{"formula": "a-In-Ga-O (cation ratio In:Ga = 1:1)", "case": "O atom (bonded to 3 Ga; 3.28 Å from the defect) at interstitial H (charge -1; as a hydroxyl; nearest metals In at 2.4 Å, Ga at 2.5 Å, In at 2.5 Å, In at 2.7 Å and Ga at 3.0 Å)", "xc": "r²SCAN", "remark": "such values missed their lab check; a learned potential made the glass; metals trap two of the electrons, and in HSE06 such forms are almost never as stable as charge +1; includes a lasting rearrangement of the glass", "C_Q (e²qQ/h) of ¹⁷O [MHz]": 5.44, "asymmetry parameter of the nuclear quadrupole interaction": 0.12}
{"formula": "H/Si(100)-(2×1) (1 ML, one H per dimer atom)", "case": "C atom (in C5H13AlO; bonded to 3 H and C; one of 2 alike) of reacted AlMe2(OiPr) (inserted into a surface Si-Si bond), surface coverage 0.85 nm⁻²", "xc": "PBEsol ΔSCF on r²SCAN+rVV10 geometries", "remark": "its lab check passed, but had no case like this; other products may be lower", "C 1s XPS binding energy referred to the vacuum level of the surface before adsorption and calibrated to a single measured peak [eV]": 289.85}
{"formula": "a-InGaZnO₄ with an OH site density of 6.9 sites/nm²", "case": "reaction BuSH → SBu* + H* (by S-H scission; BuSH = butanethiol), A = 1.16 nm² per cell", "xc": "r²SCAN+rVV10", "remark": "one patch of a glass that a learned potential made; the slab has a lower form", "length of the new H-O bond in the product [Å]": 0.98, "length of the new S-Ga bond in the product [Å]": 2.25}
{"formula": "amorphous TiO2 with 4.1 OH per nm²", "case": "reaction O-H* + RuCpEt(CO)2 → O-Ru(C5H5)(CO)2* + C2H6 (RuCpEt(CO)2 = dicarbonyl(cyclopentadienyl)(ethyl)ruthenium), 1.46 nm² cell", "xc": "HSE06-D3(BJ)//r²SCAN+rVV10", "remark": "not checked against measurements; one patch of a glass that a learned potential made", "adsorbed-product state energy with respect to the isolated reactants [eV]": -1.64, "net reaction energy with reactants and products at infinite separation [eV]": -1.27, "reaction energy for desorption of the gaseous product [eV]": 0.37}
{"formula": "interstitial H at the Si-terminated CoSi₂(111)/Ru(0001) coincidence interface", "case": "one impurity atom per 0.86 nm² at the lowest-energy interstitial site, commensurate at 7:13 surface unit cells, relative rotation 5.2°, Ru slab under 2% and 2% strain", "xc": "r²SCAN", "remark": "not checked against measurements; an idealized interface, with no sites tried inside the Ru", "segregation energy from the CoSi₂ lattice interior, interstitial reference site (negative = stable segregation) [eV]": -0.90}
{"formula": "gas-phase release of a singly charged chlorine cation from WCl₂Br₂⁺ to form WClBr₂", "xc": "ωB97M-V//ωB97X-D3(BJ)", "remark": "not checked against measurements", "dissociation energy D_0 [eV]": 8.71}
{"formula": "Li₅In₄", "sg": "P3̄m1, No. 164", "case": "r2SCAN-optimized geometry", "xc": "LAK", "ballistic conductance per unit area across the (0001) plane [×10¹⁵ S/m²]": 0.317, "ballistic conductance per unit area across the (101̄0) plane [×10¹⁵ S/m²]": 0.303, "ballistic conductance per unit area across the (112̄0) plane [×10¹⁵ S/m²]": 0.305, "ballistic conductance per unit area across the (101̄1) plane [×10¹⁵ S/m²]": 0.300}
{"formula": "Ni/Si-terminated NiSi(111) with one Si atom 4.9 Å below the surface replaced by I", "case": "indexed with b < a < c", "xc": "rev-vdW-DF2", "remark": "this method missed its lab check on pure metals", "formation energy of substitutional I on the Si site relative to HI(g) − 1/2 H₂(g) and Si(s) [eV]": 3.27}
{"formula": "clean (100) surface of TiN", "case": "tricarbonyl(2,3-dimethylbutadiene)ruthenium adsorbed on a full inhibitor layer of aniline (bound by aniline → C6H6N* + ½ H2; 4.5 per nm²), A = 1.78 nm² per cell", "xc": "optB88-vdW//r²SCAN+rVV10", "remark": "not checked against measurements; its electronic state is in doubt", "molecular E_ads, negative for exothermic adsorption [eV]": -0.58}
{"formula": "α-quartz SiO2", "sg": "P3221", "case": "Sc on Si's site, charge 0, spin 1/2, about C1 symmetry, nucleus: Si with 4 O at 1.60 to 1.63 Å, 4.17 Å from the atom with the most spin", "xc": "PBEsol on HSE06 geometries", "remark": "HSE06, which gave the structure, may spread the hole too far", "integrated spin magnetization in the atom's Voronoi volume [electrons]": 0.000}
{"formula": "amorphous In-Ga-Zn oxide (In:Ga:Zn = 2:2:1)", "case": "O atom (bonded to 2 In and 1 Ga at 1.84 to 2.22 Å), defect-free, quenched sample 3", "xc": "r²SCAN with semicore states", "remark": "such values missed their lab check; a learned potential made the glass", "C_Q (e²qQ/h) of ¹⁷O [MHz]": 5.53}
{"formula": "Si₂N₂O in the amorphous state", "case": "one Ne atom", "xc": "r²SCAN+rVV10", "remark": "not checked against measurements; a learned potential made the glass", "ΔE_sol (free gas → lowest-energy site, negative if exothermic, median over 5 cells) [eV]": -0.09, "zero-point-corrected solution energy at the lowest-energy site (gas-phase reference, negative when bound, median over 5 cells) [eV]": -0.07}